elementary step Si$_{2}$H$_{6}$* → SiH$_{3}$SiH$_{2}$* + H* on the Si termination of Mo$_{3}$Si(110) at 17.7 nm⁻² F precoverage, 1.35 nm² surface supercell by RPBE//rev-vdW-DF2 (remark: the surface itself rearranges; it may split as it lands; the layer rearranges into a higher form than its reference, and a lower one may exist; the reactant is unbound in this method, so this means little) → energy barrier for the surface reaction from the adsorbed initial state 3.36 eV
interstitial O near the interface of SiO2 on Si0.75Ge0.25(001) strained to Si, 1.7 Å into the Si0.75Ge0.25 from interface 1, bonded to 3 Si at charge +2, bonded to 2 Si at charge 0 by HISS (remark: one site in one model; one charge is only metastable; the same calculation in HSE06 missed its lab check) → (+2/0) charge transition level above the VBM of Si$_{0.75}$Ge$_{0.25}$ -0.44 eV
alpha-Al$_{2}$O$_{3}$, Hf atom occupying an Al lattice site paired with a Zn atom occupying an Al lattice site, charge -1, spin 1/2, about C1 symmetry, nucleus: O with 3 Al at 1.81 to 1.94 Å and 1 Hf at 2.08 Å, 2.08 Å from the atom with the most spin by HSE06 → ¹⁷O isotropic hyperfine coupling constant 3.10 MHz, ¹⁷O anisotropic HFCC A$_{aniso}$ (A∥ = A$_{iso}$ + 2A_aniso) -6.12 MHz, ¹⁷O NQCC 2.13 MHz, EFG asymmetry parameter η 0.34, local spin population from Voronoi analysis 0.072 electrons, net p-electron spin within the atom's projector augmented-wave sphere 0.013 electrons
Mo in Im-3m, ordered alloy formed by replacing 1 out of every 16 Mo atoms with Mn, neutral Mo$_{15}$Mn supercell, space group Pm-3m, uniaxial tension along [100], transverse stresses relaxed by r²SCAN → ε$_{trans}$ along [010] at ε$_{axial}$ = +13.4% -3.7 %, ε$_{trans}$ along [010] at ε$_{axial}$ = +15% -4.3 %, ε$_{trans}$ along [010] at ε$_{axial}$ = +17.5% -5.3 %
α-cristobalite SiO$_{2}$(101) surface with 4.9 single silanol groups per nm², band of the O-H stretch of weakly hydrogen-bonded OH bonded to Si (mixed with the O-H stretch of weakly hydrogen-bonded OH bonded to Hf and Si; one mode per cell) at the reacting site after the step O-HfBr3* + H → O-HfBr2* + HBr (earlier: HfBr4 binds at O-H and loses Br as HBr), 1.6 nm² supercell by r2SCAN+rVV10 (remark: not checked against measurements; the product may have lower forms) → I$_{IR}$ per cell (E ⊥ surface) 91 km/mol
Si(100)-2×1 saturated with one NH$_{2}$ and one H per dimer (NH$_{2}$ groups aligned on one side of the row), band of the scissor of NH2 bonded to Si (4 modes per cell) at the reacting site before the step N-H* + HfCl4 → N-HfCl3* + HCl, 1.2 nm² supercell by PBEsol (remark: not checked against measurements) → I$_{IR}$ per cell (E ⊥ surface) 37 km/mol
CF$_{3}$CHO(ads) → CF$_{3}$CO(ads) + H(ads) on Ir(111) at a N precoverage of 3.9 nm⁻², 1.03 nm² surface supercell by RPBE//rev-vdW-DF2 (remark: the clean surface's value is doubtful) → difference in gas-referenced transition-state energy between the covered and clean surfaces (covered − clean) 0.42 eV
unsupported (101) nanosheet comprising 6 cationic layers of t-ZrO$_{2}$ (P42/nmc), indexed on a 3.6 × 3.6 × 5.2 Å cell, with 2 H2O taken up on each face, doped with 2 Gd for Zr and 1 O vacancy per 45 Å² cell, dopants in the outermost cation layer by one-shot HSE06 on r2SCAN+rVV10 orbitals and geometries (remark: the same calculation in r2SCAN+rVV10 missed its lab check) → energy of segregation from the middle of the film (negative if exothermic) -0.569 eV per Gd
trigonal Nb$_{2}$N (niobium nitride) in P-31m, Ca atom occupying a Nb lattice site, element-rich limits at μ$_{i}$ = μ$_{i}$(pure element) or where a vacancy formation energy reaches zero, other compounds neglected by RPBE on r2SCAN geometries (remark: not checked against measurements) → defect formation energy of dissolved Ca, Nb-rich chemical potentials, bulk Ca reference 1.68 eV, defect formation energy of dissolved Ca, N-rich chemical potentials, bulk Ca reference 0.46 eV
4H-SiC, F atom occupying a C lattice site paired with a Ga atom occupying a Si lattice site, 4H polytype, charge 0, on the Si site with 4 C at 1.89 to 1.90 Å and the C site with 4 Si at 1.89 Å, atom: F with 1 Si at 1.66 Å and 1 Ga at 2.07 Å, part of the defect by r²SCAN → ground-state partial charge on fluorine from Bader analysis -0.94 e
Zn2SnO4 (P4122) with W on 12.5% of the Zn sites (3.1×10²¹ cm⁻³), periodic array of neutral dopants, site beside 6 O, at the undoped r2SCAN lattice, site symmetry 2, no spin-orbit coupling by LAK on r2SCAN geometries (remark: not checked against measurements) → E$_{F}$ − E$_{C}$ (undoped host with the same number of electrons in jellium) 1.916 eV
GaN(0001) carrying 3 F per 4 outermost Ga, recoil ejection of Ga from the surface, 0 K, 1.05 nm² cell, Ga kicked outward along the normal, 3 Ga-N and 2 Ga-F bonds to the surface, 1.78 Å below the topmost atom by r2SCAN molecular dynamics (remark: not checked against measurements; it passes close to another atom; from the kinematics of one elastic head-on hit from behind, so not a sputtering threshold) → min. He ion impact energy for threshold recoil 69.8 eV, min. Ne ion impact energy for threshold recoil 20.6 eV, min. Ar ion impact energy for threshold recoil 15.5 eV, min. Kr ion impact energy for threshold recoil 14.5 eV, min. Xe ion impact energy for threshold recoil 15.8 eV, electron beam energy at the knock-on threshold 341 keV